Calculated properties

Formula & Space group & Method & Result \\
\hline
AgCuAl2Te4 & I-4 & r2SCAN+rVV10 & pressure coefficient of the mean refractive index -0.49 10⁻³ per GPa; max. stress optical coefficient (SOC) 53.3 per TPa; maximum acousto-optical figure of merit n⁶p²/(ρv³) for longitudinal sound waves 20.60 10⁻¹⁵ s³/kg; maximum Brillouin figure of merit n⁷p²/(ρv) 227.3 10⁻⁹ m² s/kg \\
triclinic Bi₃MgZn₂O₈ & P1̄, No. 2 & r²SCAN & shear modulus G 37 GPa; elastic modulus 95 GPa \\
tetragonal BaLa₅In₂ & P4/mmm, No. 123 & GGA-PBEsol & electron-phonon-coupling-weighted log-average phonon energy 6.5 meV; London penetration depth λL in the clean limit 89 nm; ξ0 (clean limit) 29 nm; relative spread of the superconducting gap Δk across the Fermi surface 32 %; λ × mean-squared phonon energy 66 meV² \\
CuIn3P2Te2 & P-4m2 & r2SCAN+rVV10 & formation energy per atom -0.33 eV/atom \\
orthorhombic BaPb₂ & Pnma, No. 62 & r²SCAN & theoretical Eg (direct) 0.31 eV \\
monoclinic TaON (tantalum oxynitride) & C2/m, No. 12 & r²SCAN & formation energy per atom -2.14 eV/atom \\
monoclinic Rb₄KTlCd₂Ga₂Se₈ & P2₁, No. 4 & HSE06 & magnetic moment per atom 0.00 μ_B/atom \\
monoclinic KMoF₄ & P2₁/c, No. 14 & HSE06 & theoretical electronic band gap 4.01 eV \\